DFT results

When Hf$_{5}$CrN$_{6}$ (C2/m) is calculated with PBEsol (remark: not the ground state), the average volume per atom is 11 Å^3/atom.

We ran HSE06 on NaLi$_{2}$CrO$_{4}$ (I$\bar{4}$2m) (5 GPa) and found that its net spin moment is 0.1 μ_B/atom.

Experimentally, LaAlO3 (R-3c) has a formation enthalpy of -3588 kJ/mol for La2Al2O6 (298 K). When rhombohedral LaAlO$_{3}$ (R$\bar{3}$c) is calculated with PBEsol+D3, the ΔE$_{f}$ is -3.6 eV atom⁻¹.

We ran PBEsol on stannite Cu$_{2}$HgGeS$_{4}$ (+2% strain along the [100] axis, no transverse cell relaxation) and found that its strain energy is 1.993 meV atom⁻¹ and its uniaxial tensile stress (negative in compression) is 2.039 GPa.

We ran OFR2 on Ru3Te4 (R-3m) (on the lattice of Pt3Te4) and found that its theoretical electronic band gap is 0.0 eV.

We ran PET-OMat-S (machine-learned potential) on CoAgAl$_{5}$ (R3m) and found that its average volume per atom is 15 Å^3/atom.

When Hg$_{4}$ZnS$_{4}$Se (R3m) is calculated with r2SCAN, the ρ$_{calc}$ is 7.017 g/cm³, the average nearest-neighbor distance is 2.502 angstrom, the cell length a is 4.154 angstrom, the c-axis lattice parameter is 51.08 angstrom and the mean distance d$_{avg}$ of the 4 nearest atoms from the Hg site is 2.569 angstrom.

We ran PBEsol on K$_{2}$CdGeO$_{4}$ (I$\bar{4}$) and found that its ΔE$_{f}$ is -1.7 eV atom⁻¹.

In the lab, BaSnO3 (perovskite, Pm-3m) at ambient pressure shows a band gap of 3.1 eV. We ran HSE06 on BaSnO3 (R-3) (at 10 GPa) and found that its theoretical electronic band gap is 4.8 eV.

We ran PBEsol on pyrite-type PdSe$_{2}$ (under +5.4% shear between [110] and [001]) and found that its strain energy is 3.433 meV atom⁻¹ and its shear stress is 1.253 GPa.

When MnRhAs (P-62m) (spins parallel) is calculated with PBEsol, the theoretical electronic band gap is 0.0 eV.

We ran MGGAC on LiTiRhSn (F$\bar{4}$3m) and found that its theoretical E$_{g}$ (direct) is 1.634 eV.

We ran PBEsol on Sc$_{3}$Sn (Pm$\bar{3}$m) and found that its ρ$_{calc}$ is 4.792 g/cm³, its average nearest-neighbor distance is 3.144 angstrom, its cell length a is 4.446 angstrom and its mean distance d$_{avg}$ of the 12 nearest atoms from the Sc site is 3.144 angstrom.

When NaLi$_{2}$Ba$_{3}$SbBi$_{2}$ (Imm2) is calculated with PBEsol, the m$_{e}$* is 0.26 m_0.

We ran PBEsol on Pt$_{5}$Ni (P4/mmm) (collinear AFM, moments changing sign from one (001) plane to the next) (remark: doubtful: differences from other cells or methods may come from unequal k-meshes, smearings or other settings) and found that its E − E(FM start) is -24.84 meV per Ni atom.

When Na$_{2}$MnSiSe$_{4}$ (P$\bar{4}$) (under biaxial strain of +1% in the (100) plane) is calculated with PBEsol, the largest local spin magnetic moment μ$_{spin}$ is 4.037 μ_B, the strain energy is 0.513 meV atom⁻¹ and the average in-plane normal stress (+ tensile, − compressive) is 0.414 GPa.

When CoAuCu$_{4}$Sn$_{6}$ (P$\bar{3}$m1) (20 GPa) is calculated with r2SCAN, the average volume per atom is 16 Å^3/atom.

We ran SevenNet-l3i5 (machine-learned potential) on V4CrCN4 (I4mm) and found that its lowest q = 0 optical phonon frequency ν$_{opt}$ (minus sign if imaginary) is -81.85 cm-1.

We ran MS-B86bl on NbZn$_{2}$In (P4/mmm) and found that its density of states within about 0.2 eV of the Fermi energy is 0.234 states/eV per atom and its Fermi velocity averaged over the Fermi surface is 7.010 10⁵ m/s.

When RuCu3Al8 (C222) (+2.4% biaxial strain in the (010) plane) is calculated with PBEsol (remark: doubtful), the strain energy is 7.459 meV atom⁻¹.

We ran MACE-MPA-0 (machine-learned potential) on Sc$_{2}$Zr$_{2}$Se$_{3}$S$_{3}$ (Pm) and found that its bulk modulus is 35 GPa.

When stannite Cu$_{2}$CdSnS$_{4}$ (I$\bar{4}$2m) (-1% uniaxial strain parallel to [110]) is calculated with HSE06, the average volume per atom is 21 Å^3/atom.

When SrClI (C2/m) is calculated with LDA, the theoretical electronic band gap is 4.0 eV.

We ran LDA on Sr2CuAuO4 (C2/m) (remark: doubtful) and found that its hole eff. mass (directional harmonic avg.) is 1.685 m_0.